Simulation summary

When monoclinic LuTaO4 [C2/m] is calculated with r2SCAN+rVV10, the calculated smallest valence-to-conduction band gap at the same k-point is 4.644 eV.
When monoclinic Mg4Cu3Ge [C2/m] is calculated with r²SCAN, the lattice parameter a is 7.719 Å, the lattice parameter b is 4.464 Å, the unit cell dimension c is 7.837 Å, the calculated density is 4.691 g/cm3, the mean NN distance is 2.670 Å and the average distance from Cu to its 8 nearest neighbors is 2.736 Å.
We ran GGA-PBEsol on a (11-20) slab of hexagonal ScInAl [P-6m2] (13.9-Å-thick slab) and found that its vacuum work function is 4.26 eV.
We ran GGA-PBEsol on orthorhombic W2CoNi2Si4 [Imm2] and found that its Debye temperature from elastic constants is 404.1 K.
We ran r2SCAN+SOC on a (010) slab of monoclinic Ca2PdAu [P2_1/m] (8.9-Å-thick slab) and found that its density of states within about 0.2 eV of the Fermi energy is 0.475 states/eV per atom.
We ran PET-OMat-S (machine-learned potential) on As_S (site 3 of 5) in trigonal NbW3S5Te3 [P3m1] (on 1 of 15 sublattice sites) (remark: doubtful: it includes the strain energy of another functional's geometry) and found that its ΔE_sub is 1.30 eV.
When the (100) surface of SrAuZn3 [I4mm] (4.3 Å film) is calculated with HISS (remark: doubtful: it includes the strain energy of another functional's geometry), the specific surface energy is 0.81 J/m².
We ran r²SCAN on a (100) slab of monoclinic B5P2AsSb2 [C2] (15.3-Å-thick slab) and found that its ionization potential is 4.90 eV.